DFT results

1. rhombohedral PbSi4C4Sn (#160), nanosheet, 2-layer stack: rev-vdW-DF2 average distance from each atom to its closest neighbor 2.029 angstrom, thickness t measured between outermost atomic centres 29.96 angstrom, mean interlayer distance 16.75 angstrom
2. L12 AlCu3, (111) slab, 6.4 Å slab: GGA-PBE average distance from each atom to its closest neighbor 2.593 angstrom, z_max − z_min of the slab's atomic positions 4.399 angstrom, shortest interatomic distance d_min 2.588 angstrom
3. orthorhombic LiSi2N3 (#36), (110) slab, 13.8 Å slab: GGA-PBE average distance from each atom to its closest neighbor 1.759 angstrom, z_max − z_min of the slab's atomic positions 12.47 angstrom, shortest interatomic distance d_min 1.646 angstrom
4. rhombohedral RbLaCl4 (#166), (11-20) slab, 5.1 Å slab: GGA-PBE average distance from each atom to its closest neighbor 2.847 angstrom, z_max − z_min of the slab's atomic positions 3.431 angstrom, shortest interatomic distance d_min 2.737 angstrom
5. Cd3ZnS2Se2 (Cm), (010) surface, 6.2 Å film: GGA-PBEsol average distance from each atom to its closest neighbor 2.421 angstrom, z_max − z_min of the slab's atomic positions 4.560 angstrom, shortest interatomic distance d_min 2.244 angstrom
6. monoclinic ordered Sc0.5In0.5N (#12), (010) slab, 4.9 Å slab: GGA-PBE average distance from each atom to its closest neighbor 2.192 angstrom, z_max − z_min of the slab's atomic positions 3.399 angstrom, shortest interatomic distance d_min 2.040 angstrom
7. monoclinic BiSb3Se3Te3 (#6), nanosheet, layer number N = 1: PBE+D3(BJ) average distance from each atom to its closest neighbor 2.927 angstrom, thickness t measured between outermost atomic centres 7.356 angstrom, unit-cell edge length a 4.149 angstrom, lattice parameter b 7.178 angstrom
8. monoclinic ordered NiGe0.5Si0.5 (#11), (010) slab, 3.4 Å slab: GGA-PBEsol average distance from each atom to its closest neighbor 2.237 angstrom, z_max − z_min of the slab's atomic positions 3.062 angstrom, shortest interatomic distance d_min 2.200 angstrom